## hydroxylated anatase TiO<sub>2</sub>(001) surface (4.7 terminal OH/nm²), Si atom (bonded to 3 H and N, and to O of the surface) of intact adsorbed trisilylamine, surface coverage 0.78 nm⁻²
r2SCAN+rVV10 results
remark: the real surface's full reconstruction is left out
shortest Si–H bond length: 1.48 angstrom
longest Si–H bond: 1.66 angstrom
silicon–nitrogen bond length: 1.91 angstrom
adsorbate–surface Si–O bond length: 1.68 angstrom
z − z(top heavy atom of the adsorbate-free surface): 0.6 angstrom

## hydroxylated m-HfO<sub>2</sub>(-111) with 2.3 terminal and 2.3 bridging OH groups per nm², band of the scissor of CH2 bonded to C and Ga (2 modes per cell) at the reacting site after the step O-H* + GaEt3 → O-GaEt2* + C2H6, supercell cross-section 1.3 nm²
PBEsol results
remark: not checked against measurements; the product may have lower forms; rough, from few k-points
IR intensity per cell summed over both in-plane directions: 1.0 km/mol

## Ga<sub>2</sub>O<sub>3</sub> (amorphous), Ga atom (bonded to 4 O; 3.98 Å from the defect) at an O vacancy (charge +2; the missing O was bonded to 3 Ga; nearest metals Ga at 1.9 Å, Ga at 2.1 Å, Ga at 2.4 Å, Ga at 3.5 Å and Ga at 3.5 Å)
r2SCAN results
remark: such values missed their lab check; a learned potential made the glass
⁷¹Ga quadrupole coupling C_Q (eQV_zz/h): 13.3 MHz
asymmetry parameter η of the electric field gradient tensor: 0.60

## Si(111), with one OH on each top Si atom, reaction O-H* + AlMe3 → O-AlMe2* + CH4 (first ligand exchange), 1.15 nm² cell
r2SCAN+rVV10 results
remark: not checked against measurements
E(pre-reaction complex) − E(surface) − E(gas-phase reactant): -1.20 eV
ΔE<sub>rxn</sub> (separated reactants → separated products): -2.44 eV
overall reaction energy at the most favourable site found (isolated reactants → isolated products): -2.51 eV
ΔE (separated reactants → adsorbed products, before desorption): -2.21 eV

## surface reaction CH<sub>2</sub>NH<sub>2</sub>_ads → CH<sub>2</sub>NH_ads + H_ads on RuAl(110), Al/Ru termination
optB88-vdW//rev-vdW-DF2 results
remark: not checked against measurements
reaction energy for separately adsorbed reactants and products: -0.36 eV

## SiF<sub>2</sub>N(CH<sub>3</sub>)<sub>2</sub>(ads) → N(CH<sub>3</sub>)<sub>2</sub>(ads) + SiF<sub>2</sub>(ads) on Mo<sub>5</sub>Si<sub>3</sub>(110) with Si termination
rev-vdW-DF2 results
remark: this method missed its lab check
energy barrier for the surface reaction from the adsorbed initial state: 0.76 eV

## Ru(PF<sub>3</sub>)<sub>5</sub>(a) → Ru(PF<sub>3</sub>)<sub>4</sub>(a) + PF<sub>3</sub>(a) on Ru(0001) precovered with 5.7 × 10¹⁴ NH/cm², cell cross-section 1.59 nm^2
r2SCAN+rVV10//rev-vdW-DF2 results
remark: the same calculation in rev-vdW-DF2 missed its lab check on clean surfaces' barriers; only an estimate, as no saddle converged; the clean surface's value is doubtful
TS energy shift, covered minus clean surface, gas-referenced: 1.09 eV

## Zr_Mo–H_ad complex in free-standing monolayer 2H-MoSe<sub>2</sub>
HSE06 results
remark: the same atoms are lower as another defect; a lower bound, as the guest's own compounds aren't counted; not checked against measurements
neutral defect formation energy under Mo-rich conditions, with Zr referenced to hcp Zr and H to H<sub>2</sub> gas: -0.27 eV
neutral defect formation energy under Se-rich conditions, with Zr referenced to hcp Zr and H to H<sub>2</sub> gas: -2.58 eV

## an N vacancy near the interface of Al2SiO5 on GaN(0001), 6.1 Å into the GaN from interface 2, the N face, (000-1), of GaN against Al2SiO5, at a site bonded to 4 Ga
HSE06 results
remark: one site in one model
net spin moment of the cell at charge +2: 1 μB
minimum Ga–Ga distance across the vacancy (q = +2): 3.42 angstrom
max. Hirshfeld spin per atom (Ga, q = +2): 0.18 μB

## In<sub>2</sub>O<sub>3</sub>(111) (bixbyite, clean surface), O atom (in HO2; bonded to H and O, and to In of the surface) of reacted H2O2 (split into HO2 (on In) and H (on O)), surface coverage 0.56 nm⁻²
HSE06 ΔSCF on r2SCAN+rVV10 geometries results
remark: other products may be lower; less sure, as electrons probably drifted into a level that the hole pulls down
O 1s core-level binding energy (CLBE, from the surface's pre-adsorption vacuum level, aligned to one measured peak): 539.28 eV
XPS chemical shift of O 1s from the substrate component: 4.38 eV

## CH<sub>2</sub>CHCCH(ads) on Ir(100)
detailed balance with unit sticking on RPBE//rev-vdW-DF2 results
remark: the same calculation in rev-vdW-DF2 missed its lab check on binding energies
log10 of the thermal desorption rate constant k<sub>des</sub> in s⁻¹ at 200 °C: -14.1
log10 of the thermal desorption rate constant k<sub>des</sub> in s⁻¹ at 300 °C: -8.2
log10 of the thermal desorption rate constant k<sub>des</sub> in s⁻¹ at 400 °C: -4.1

## H-terminated Ge(111) (one H per surface Ge atom), etch step (*Ge)GeH(OH)2 → *GeH + Ge(OH)2(g) (Ge(OH)2 leaving), supercell cross-section 1.25 nm²
HSE06-D3(BJ)//r2SCAN+rVV10 with a ωB97M-V cluster correction results
remark: not checked against measurements
reaction energy with the products still on the surface, before desorption: 0.56 eV

## regular Hf atom (as a self-trapping site) near the interface of amorphous HfO2 on amorphous In3GaZn2O8, layer: amorphous HfO<sub>2</sub>, distance from interface 1: 2.4 Å, bonded atoms: 6 O
TASK results
remark: one site in one model; shallow levels aren't counted
most stable charge state over the full E<sub>F</sub> range of the a-In<sub>3</sub>GaZn<sub>2</sub>O<sub>8</sub> bandgap: 0.00 e

## adsorbate-free rutile-type SnO<sub>2</sub>(110), ordered monolayer of the phosphonic acid C11H25O4P (R-PO(OH)2 → RPO3H* + H*, R = 11-hydroxyundecyl, H* on a surface anion), 2.33 molecules/nm², 1 per cell
r2SCAN+rVV10 on rev-vdW-DF2 geometries results
remark: this kind of calculation missed its lab check; sensitive to the slab's thickness; such changes were mostly too negative; protons moved, so the layer isn't quite the equation's product
surface-dipole contribution to the work function change on coating (vacuum-level step, no band bending): -1.27 eV

## m-ZrO<sub>2</sub>(010) with TiN(001) top and bottom electrodes and 5.5 additional O atoms per nm², Zr atom (bonded to 6 O at 2.03 to 2.31 Å and 1 F at 2.14 Å; bonded to the added F; 3.3 Å into the monoclinic ZrO2(010) from the electrode's outer plane) at F on O's site (2.0 Å into the monoclinic ZrO2(010) from the electrode's outer plane) in a stack
r2SCAN results
remark: one small model of the interface
Zr Bader charge (ground state): 2.71 e
electron accumulation on the atom upon its core ionization, counted over bands within approx. 1 eV of the Fermi level: 0.62

## an O dangling bond (backed by one Si) with added F near the interface of SiO2 on Si(001), 4.0 Å into the amorphous SiO2 from interface 1
TASK results
remark: one site in one model; shallow levels aren't counted; a lower structure may be missing; the passivant doesn't stay bonded at the defect; the defect moves or rebonds away from this site
equilibrium trap charge state with E<sub>F</sub> at E<sub>v</sub> of Si: -1 e
q at E<sub>F</sub> = E<sub>CBM</sub> of Si: -2 e

## HfO<sub>2</sub>:Gd (Pca2₁, 6.25% cation-site substitution, 1.56% of O sites vacant for charge balance), ε = +1% (biaxial), (001) film, Hf<sub>30</sub>Gd<sub>2</sub>O<sub>63</sub> SQS supercell, uniform P reversal, oxygen moving across the cation planes via a Pbcm structure
LDA results
remark: the same calculation in r2SCAN+rVV10 missed its lab check; real films switch at far lower fields
E<sub>c</sub> (intrinsic, max. path slope, forward): 18.2 MV/cm
intrinsic switching field from the maximum slope of the energy path, backward: 17.9 MV/cm

## gas-phase TS for protolytic formation of Ta(OOH)I<sub>4</sub> from TaI<sub>5</sub> and H<sub>2</sub>O<sub>2</sub> with release of HI, on the S = 0 spin surface
ωB97X-D3(BJ) results
length of the developing hydrogen–iodine bond: 1.75 angstrom
Mayer bond order of the forming H-I bond: 0.68

## (101)-oriented alpha-cristobalite SiO<sub>2</sub> with a silanol number of 4.9 OH/nm2 (all single silanols), reaction O-SiH(NMe2)2* + OH → O-SiH(NMe2)(OH)* + NMe2 (ligand's substitution by a radical; following O-H* + SiH(NMe2)3 → O-SiH(NMe2)2* + HNMe2; the grafted Si is bonded to one O of the surface), slab area 1.63 nm² per cell
transition-state theory on r2SCAN+rVV10 results
remark: not checked against measurements; a higher saddle may lie on the way; an electron probably moves, or a bond changes, on adsorption; the products lie above the transition state; the surface has already gained unpaired spins
lg(k/s⁻¹) for passage over the barrier from the adsorbed state at 100 °C: 10.3
lg(k/s⁻¹) for passage over the barrier from the adsorbed state at 200 °C: 10.9
lg(k/s⁻¹) for passage over the barrier from the adsorbed state at 300 °C: 11.3
lg(k/s⁻¹) for passage over the barrier from the adsorbed state at 400 °C: 11.6

## Al-O bond-breaking reaction in wet etching of Al silicate by aqueous HF (cluster model Al(OH)<sub>2</sub>(H<sub>2</sub>O)-OSi(OH)<sub>3</sub>), 3 additional explicit water molecules, 1 M etchant, pathway in which the metal first binds the incoming group
r2SCAN-D4/SMD//B3LYP-D4 results
remark: this method missed its lab check; includes the metal's uptake of water; the metal may hold too few waters; forms with a further bridge, which can be much lower, were left out
Gibbs free energy of the second transition state (H transfer) relative to the separated reactants at 25 °C: -34.1 kJ/mol

## amorphous mixed oxide of indium, gallium and zinc in the atomic proportions 3:1:1, In atom (bonded to 5 O; 3.90 Å from the defect) at an O vacancy holding two H (charge 0; as two H on metals; the missing O was bonded to 2 In and 1 Ga; nearest metals In at 1.8 Å, Ga at 2.0 Å, In at 2.9 Å, Zn at 3.1 Å and In at 3.3 Å)
r2SCAN results
remark: such values missed their lab check, which had only other elements; a learned potential made the glass; includes a lasting rearrangement of the glass
quadrupole coupling constant C_Q of ¹¹⁵In: -259 MHz
asymmetry parameter η of the electric field gradient tensor: 0.60

## single Ti adatom on Cu(111) with both in-plane lattice constants reduced by 3%
r2SCAN+rVV10 results
remark: not checked against measurements
adatom migration barrier for hopping in the most favourable direction: 0.005 eV

## amorphous InGaZnO<sub>4</sub> with an amorphous Al<sub>2</sub>O<sub>3</sub> overlayer, O vacancy with 2 N in place of 2 O beside it (charge 0; 0.6 Å into the amorphous InGaZnO4 from the interface; nearest its centre are In at 1.5 Å, N at 1.8 Å and N at 1.8 Å) in a stack
PBEsol on HSE06 geometries results
remark: atoms' shifts narrowly missed their lab check; one small model of the interface; includes a wider rearrangement of the stack
defect-induced initial-state Ga 2p core-level shift for one atom 3.7 Å from the defect center: -0.12 eV
defect-induced initial-state O 1s core-level shift for one atom 3.7 Å from the defect center: -0.03 eV
defect-induced initial-state O 1s core-level shift for one atom 4.1 Å from the defect center: 0.02 eV
defect-induced initial-state O 1s core-level shift for one atom 4.2 Å from the defect center: 0.09 eV
defect-induced initial-state O 1s core-level shift for one atom 4.3 Å from the defect center: 0.16 eV
defect-induced initial-state O 1s core-level shift for one atom 4.4 Å from the defect center: -0.17 eV

## zinc-blende Si<sub>0.5</sub>Ge<sub>0.5</sub>, substitutional Sb on the Si site neighboring substitutional P on the Ge site (Sb<sub>Si</sub>–P<sub>Ge</sub>), an ordered alloy, charge +1, spin 1/2, about C3v symmetry, nucleus: Si with 4 Ge at 2.40 Å, 10.25 Å from the atom with the most spin, mean of 3 alike
PBEsol on HSE06 geometries results
N↑ − N↓ in the atom's Voronoi cell: 0.009 electrons